Calculated properties

According to rev-vdW-DF2, AlCl2I adsorbed on Al/Ni-terminated NiAl(110) (remark: a pose with a barely broken bond is lower; some starts fell apart, so it may be short-lived) has a shortest bond from adsorbate Al to surface Ni of 2.31 Å, a shortest bond from adsorbate Al to surface Al of 3.04 Å, a shortest bond from adsorbate Cl to surface Al of 2.59 Å, a shortest bond from adsorbate I to surface Ni of 2.78 Å, a longest Al-Cl bond length within the adsorbate of 2.23 Å and a Al-I bond length within the adsorbate of 2.72 Å.